When Pb₂SnTiO₆ (Pmm2) is calculated with DFT (PBE), the electron effective mass is 0.81 m_e.
When SnPBr (P3m1) is calculated with DFT-LDA (remark: doubtful: the gap is so narrow that the bands may be inverted), the electron effective mass is 0.36 m_e.
We ran DFT (PBE) on Cd₅HgS₃Se₃ (Cm) ((001) biaxial strain, ε∥ = +3%, ε⊥ = 0) and found that its electron effective mass is 0.04 m_e.
We ran PBE+D3(BJ) on ordered SnS₁.₅Se₀.₅ (Cm) ((100) biaxial strain, ε∥ = +2.4%, ε⊥ = 0) (remark: doubtful) and found that its electron effective mass is 0.37 m_e.
We ran DFT (PBEsol) on an ultrathin sheet of ordered Zr₀.₅Ti₀.₅SnS₄ (isotropic in-plane strain of +1.5%) and found that its electron effective mass is 1.08 m_e.
We ran DFT (PBE) on LaGaSc2O6 (R3) (-3.6% biaxial strain in the (10-10) plane, other dimensions held) (remark: doubtful) and found that its electron effective mass is 2.57 m_e.
We ran revTPSS on β-LaSc₃B₄O₁₂ (R32) (remark: doubtful) and found that its electron effective mass is 4.33 m_e.
We ran PBE+D3(BJ) on CuAu-ordered GaAlAs2 (P-4m2) (+1.5% uniaxial strain along [100]) and found that its electron effective mass is 0.15 m_e.